Computed values

Compound, Space group, Case, Functional, Result
BaSrZr2O6, Amm2, +1.5% biaxial strain in the (100) plane, PBEsol, largest O–ligand distance in the first coordination shell 2.162 angstrom; relative change in the (100) interplanar spacing -0.805 %
L12-ordered Cu3Ag, -, -, PBEsol, lowest zone-center optical phonon frequency (negative if imaginary) 134.4 cm-1
BiSbO4, Cmmm, "+2.4% uniaxial strain along [001], other dimensions held", HSE06@PBE, calculated Eg^dir 3.092 eV
TaWN2, P3m1, +3% biaxial strain in the (11-20) plane, PET-OMat-S (machine-learned potential), strain energy 24.02 meV/atom; average in-plane stress (σxx + σyy)/2 (tensile > 0) 10.64 GPa